LDA gives tetragonal W2CoPtNi2 [P4mm, #99] an orbital magnetic moment μL of the most magnetic species of 0.025 Bohr magnetons, a Voigt-Reuss-Hill Poisson ratio ν_VRH of 0.329, a longitudinal sound speed in the polycrystalline material of 5.239 km s⁻¹, a transverse wave speed cT in a polycrystalline solid of 2.647 km s⁻¹ and a θD from elastic constants of 380.1 K.
r²SCAN gives tetragonal V5Mn3 [P4/mmm, #123] (remark: doubtful: it includes the strain energy of another functional's geometry) a formation energy from the elements of -0.14 eV per atom.
r²SCAN predicts that orthorhombic ZrFe2B4 [Immm, #71] (on the lattice of TaFe2B4) has an electronic density of states near the Fermi level (within about 0.2 eV) of 0.577 states/eV per atom, a spin polarization ratio near the Fermi energy of -62.42 % and a maximum local spin moment of 1.595 Bohr magnetons.
GGA-PBEsol gives LiNbO3-type ZnTiO3 [R3c] a cell volume per atom of 10.2 Å³/atom.
r²SCAN predicts that orthorhombic Ga3AlPAs3 [Pmm2, #25] (-1.5% uniaxial strain along [100]) has a calculated direct gap Eg,dir of 1.441 eV.
GGA-PBEsol gives monoclinic RuAg2O2F4 [C2/m, #12] a formation energy from the elements of -1.09 eV per atom.
HSE gives Sc6CN2 [C2/m] a calculated electronic band gap of 0.00 eV.
r²SCAN predicts that orthorhombic Hf5ZrC2P2 [Amm2, #38] (+1.5% biaxial strain in the (100) plane) has a cell volume per atom of 16.3 Å³/atom.